Simulation summary

Compound, Space group, Case, Functional, Remark, Result
Zn₇MgO₈, "Cm, No. 8", "vacant Zn site (VZn), 2a (0.09, 0, 0.67)", r2SCAN with HSE06 band edges, -, trap level Et − Ev (1-/2-) 1.57 eV; trap depth Ec − Et (1-/2-) 1.25 eV
Ba3Ge2N2, P21/m, "(001) surface, ending in N over Ba", r2SCAN+rVV10, -, work function 3.12 eV
3R-MoTe₂, -, "Mo-on-Te antisite (MoTe), 3a (0, 0, 0.42)", r2SCAN+rVV10 with HSE06 band edges, -, trap level Et − Ev (2+/1+) 0.20 eV; trap depth Ec − Et (2+/1+) 1.04 eV; trap level Et − Ev (1+/0) 0.37 eV; trap depth Ec − Et (1+/0) 0.88 eV; trap level Et − Ev (0/1-) 0.76 eV; trap depth Ec − Et (0/1-) 0.49 eV
HgₓMg₁₋ₓTe (x = 0.371), "F4̄3m, No. 216", random alloy, hybrid DFT (HSE06), -, calculated E_gap 1.80 eV
spinel Sc₂MgSe₄, -, Se interstitial (Seᵢ), r2SCAN with HSE06 band edges, -, trap level Et − Ev (2+/1+) 0.13 eV; trap depth Ec − Et (2+/1+) 1.90 eV; trap level Et − Ev (1+/0) 0.23 eV; trap depth Ec − Et (1+/0) 1.81 eV
Be₈Na₆O₁₁, "P1̄, No. 2", "(100) facet, terminated by 2 Be over Be, from the bulk band edges", hybrid DFT (HSE06), -, ionization potential (IP) 5.96 eV
La2RhAl3, P63/mmc, "(10-11) surface, ending in Al over Rh and, on the other side, ending in La over La and 2 Al", DFT (r2SCAN), -, γ_avg 1.21 J/m^2; mean direction-averaged surface stress (tensile positive) 1.5 N/m
Lu2Sn2O7, Fd-3m, "Zr on Lu's site, in the growth that favours it most", r2SCAN with HSE06 band edges, -, formation energy with the Fermi level at midgap 0.08 eV
Sc₅As₄Te, "Immm, No. 71", "neutral vacant Te site (VTe), Te-rich regime", DFT (r2SCAN), -, formation energy of the unrelaxed defect 3.36 eV; change in net magnetisation 0.0 Bohr magnetons
AlCoNd₃S₇, "P6₃, No. 173", "neutral vacant S site (VS), Wyckoff position 6c at (0.1, 0.57, 0.28), S-rich limit", DFT (r2SCAN), -, formation energy of the unrelaxed defect 3.63 eV; change in total magnetic moment excluding 4f moments 0.0 Bohr magnetons
In2O(PO4), P-1, P vacancy, r2SCAN with HSE06 band edges, -, zero-phonon line (ZPL) for hole capture at q = -3 1.73 eV; lattice relaxation energy for hole capture by the -3 charge state 0.67 eV; mean phonon energy ħω for hole capture at q = -3 38 meV; lower bound on the electron–phonon coupling strength (Huang–Rhys S) for hole capture at defect charge -3 17.8; classical barrier height Eb for nonradiative h⁺ capture at q = -3 0.42 eV; luminescence band maximum for radiative capture of a hole by the defect with charge -3 1.06 eV
Tb₃WO₉B, "P6₃, No. 173", "Si dopant on a B site (SiB), growth conditions giving the lowest defect formation energy", r2SCAN with HSE06 band edges, -, "defect formation energy ΔHD,q (q = +1, EF = EV) -0.71 eV; defect formation energy ΔHD,q (q = 0, EF = EV) 3.28 eV; defect formation energy ΔHD,q (q = -1, EF = EV) 7.30 eV"
diamond cubic Si, -, pair made of a substitutional Se dopant and a substitutional Bi dopant (SeSi–BiSi), hybrid DFT (HSE06), -, trap level Et − Ev (1+/0) 1.01 eV; trap depth Ec − Et (1+/0) 0.13 eV
BaGeTeO₆, "P312, No. 149", "O interstitial (Oᵢ), growth conditions giving the lowest defect formation energy", r2SCAN with HSE06 band edges, -, formation energy with the Fermi level at midgap 2.80 eV
MgO, -, "interstitial Zn diffusion, rock-salt, +2 charge state", CCSD(T) embedded in RPA+, this method missed its lab check, activation energy for 3D migration 0.94 eV
zinc blende ZnS, "F4̄3m, No. 216", pair made of an interstitial H atom and a Cl dopant on a S site (Hᵢ–Cl(S)), hybrid DFT (HSE06), Cl_S–H_i(+2) is lower with its parts further apart, total spin moment for q = +2 0 Bohr magnetons